We ran r2SCAN+rVV10 on the reaction SiH2Cl2 → SiH2Cl* + Cl* on p(2×2) asymmetric-dimer structure of clean Si0.5Ge0.5(100) (surface cell area 1.22 nm²) (remark: one random arrangement of the alloy) and found that its newly formed Si-Ge bond length in the product is 2.37 Å and its newly formed Cl-Si bond length in the product is 2.10 Å.